## O3-NaO2Sc
r2SCAN meta-GGA results
mass density: 3.56 g/cm3
E_hull (compound itself excluded from the hull): -195 meV per atom
E_coh: 5.81 eV/atom

## Gd3RuO7 in Cmcm
r2SCAN+rVV10 results
mass density: 8.01 g/cm3
E_hull (compound itself excluded from the hull): -14 meV per atom
E_coh: 6.61 eV/atom

## Ni5PdTa2 in P4/mmm
r2SCAN meta-GGA results
mass density: 12.56 g/cm3
E_hull (compound itself excluded from the hull): 47 meV per atom
E_coh: 5.73 eV/atom
DOS at EF: 0.36 per eV per atom

## MgSnSe3 in Fddd
r2SCAN+rVV10 results
mass density: 5.07 g/cm3
E_hull (compound itself excluded from the hull): 134 meV per atom
E_coh: 3.40 eV/atom

## As5Cu3O18Te in P321
r2SCAN meta-GGA results
mass density: 5.83 g/cm3
E_hull (compound itself excluded from the hull): 30 meV per atom
E_coh: 4.04 eV/atom
DOS at EF: 0.31 per eV per atom

## dimanganese boride in Cmcm
r2SCAN meta-GGA results
mass density: 6.63 g/cm3
E_hull (compound itself excluded from the hull): 37 meV per atom
E_coh: 4.49 eV/atom
DOS at EF: 0.49 per eV per atom
experiment: Mn2B (CuAl2 type, I4/mcm): density 7.19 g/cm³ (X-ray density, X-ray diffraction)

## P7Pd9Sr2Y3 in P-6
r2SCAN+rVV10 results
mass density: 7.35 g/cm3
E_hull (compound itself excluded from the hull): 25 meV per atom
E_coh: 4.97 eV/atom
DOS at EF: 0.37 per eV per atom

## Cs2Si4Zn in Fddd
r2SCAN meta-GGA results
mass density: 2.99 g/cm3
E_hull (compound itself excluded from the hull): 47 meV per atom
E_coh: 3.12 eV/atom

## Na2SSe3SiZn in P1
r2SCAN+rVV10 results
mass density: 3.60 g/cm3
E_hull (compound itself excluded from the hull): 23 meV per atom
E_coh: 3.48 eV/atom

## MoO6W in P2_1
r2SCAN+U results
mass density: 5.91 g/cm3
E_hull (compound itself excluded from the hull): 1 meV per atom

## N6ScW4 in P-31m
r2SCAN meta-GGA results
mass density: 12.25 g/cm3
E_hull (compound itself excluded from the hull): 13 meV per atom
E_coh: 6.69 eV/atom
DOS at EF: 0.01 per eV per atom

## AgAlCd2S4 in P-6m2
r2SCAN meta-GGA results
mass density: 4.53 g/cm3
E_hull (compound itself excluded from the hull): 165 meV per atom
E_coh: 3.25 eV/atom
DOS at EF: 0.01 per eV per atom

## Al16AsP15 in P2/m
r2SCAN meta-GGA results
mass density: 2.43 g/cm3
E_hull (compound itself excluded from the hull): 38 meV per atom
E_coh: 4.17 eV/atom

## As16GaIn13LiMgMn in P1
r2SCAN+rVV10 results
mass density: 5.38 g/cm3
E_hull (compound itself excluded from the hull): 53 meV per atom
E_coh: 3.19 eV/atom
DOS at EF: 0.10 per eV per atom

## As6Hf4Ru7 in Im-3m
r2SCAN meta-GGA results
mass density: 11.68 g/cm3
E_hull (compound itself excluded from the hull): -27 meV per atom
E_coh: 5.81 eV/atom
DOS at EF: 0.47 per eV per atom

## PbHfO4 in P21212
r2SCAN meta-GGA results
mass density: 9.67 g/cm3
E_hull (compound itself excluded from the hull): 32 meV per atom
E_coh: 5.77 eV/atom